{"compound": "Pd7Cu4Zn", "space_group": "P-3m1, No. 164", "method": "r2SCAN meta-GGA", "V_zz(Zn) [×10²¹ V/m²]": -1.47, "quadrupole asymmetry parameter for zinc": 0.00, "absolute value of the nuclear quadrupole coupling constant of zinc [MHz]": 4.34, "highest zero-field quadrupole resonance frequency of the Zn nuclei [MHz]": 1.30}
{"compound": "Sr2AgO3", "space_group": "Immm, No. 71", "method": "r2SCAN meta-GGA", "wavelength of the reflectance dip [nm]": 510, "reflectivity at the dip wavelength [%]": 13}
{"compound": "RuIrP", "space_group": "F-43m, No. 216", "method": "r2SCAN meta-GGA", "Ru 4d orbital occupancy per atom": 7.3, "occupied Ru 4d band centre relative to E_F [eV]": -2.53, "Ir 5d orbital occupancy per atom": 7.9, "occupied Ir 5d band centre relative to E_F [eV]": -3.24, "P 3p orbital occupancy per atom": 3.3, "occupied P 3p band centre relative to E_F [eV]": -6.05}
{"compound": "Cu5Sn2S7", "space_group": "C2, No. 5", "method": "r2SCAN meta-GGA", "DOS(E_F) [per eV per atom]": 0.37}
{"compound": "BaZrGe2O7", "space_group": "C2, No. 5", "method": "r2SCAN shifted to the HSE06 gap", "long-wavelength limit of the optical refractive index n_∞": 1.82, "electronic dielectric constant": 3.33, "n at 589 nm": 1.85, "birefringence in the long-wavelength limit": 0.043, "birefringence at a wavelength of 589 nm": 0.044, "ν_d": 45}
{"compound": "C13H14N4O3S", "space_group": "P-1", "method": "r2SCAN + SOC", "spin-splitting energy ΔE (VB) [meV]": 0.00, "VB spin-splitting coefficient α [eV Å]": 0.00, "conduction-band spin splitting [meV]": 0.00, "conduction band spin splitting parameter α_c [eV Å]": 0.00}
{"compound": "Rb2CeO3", "space_group": "C2/m, No. 12", "method": "r2SCAN meta-GGA", "V_zz(Ce) [×10²¹ V/m²]": 8.20, "quadrupole asymmetry parameter for cerium": 0.17}
{"compound": "HgAu2Se2", "space_group": "C2/m, No. 12", "method": "r2SCAN+rVV10", "formation energy per atom [eV/atom]": -0.1}
{"compound": "La5Ge2P2", "space_group": "Cmce, No. 64", "method": "r2SCAN+rVV10", "formation energy per atom [eV/atom]": -1.3}
{"compound": "LiSnF5", "space_group": "C2/c, No. 15", "method": "r2SCAN meta-GGA", "average QTAIM atomic volume of Li [Å3]": 3.1, "average QTAIM atomic volume of Sn [Å3]": 9.3, "average QTAIM atomic volume of F [Å3]": 17.3}
{"compound": "Ti3Pd4P4", "space_group": "Pm, No. 6", "method": "r2SCAN meta-GGA", "C44 [GPa]": 69.1, "C55 [GPa]": 59.9, "C66 [GPa]": 88.9, "C15 [GPa]": 0.9, "C25 [GPa]": -6.4, "C35 [GPa]": 5.6}
{"compound": "MgRh2Sn2", "space_group": "P4/mbm, No. 127", "method": "r2SCAN meta-GGA", "C11 [GPa]": 179, "C12 [GPa]": 103, "C13 [GPa]": 117, "C33 [GPa]": 165, "C44 [GPa]": 60.1, "C66 [GPa]": 50.3}
{"compound": "NaV5Se8", "space_group": "Cm, No. 8", "method": "r2SCAN meta-GGA", "electron DOS mass m_de [mₑ]": 1.7, "effective DOS N_c (T = 300 K) [cm^-3]": 5.7e+19, "energy distance to the next-lowest conduction band with the same spin orientation [eV]": 0.11, "ΔE from CBM to opposite-spin CBM [eV]": 0.47, "hole mass [mₑ]": 5.5, "hole density-of-states effective mass [mₑ]": 4.0}
{"compound": "ε-Fe3Ge", "method": "r2SCAN meta-GGA", "ρ × λ (worst axis) [×10⁻¹⁶ Ω m²]": 13.2, "transport spin polarisation [%]": 68}
{"compound": "Na2Mn2S3", "space_group": "C2/c", "method": "r2SCAN meta-GGA", "bulk modulus [GPa]": 39}
{"compound": "AcCoSbO6", "space_group": "C2, No. 5", "method": "r2SCAN+U", "unsigned on-site spin magnetic moment (Co, w/ SOC) [μ_B]": 0.97}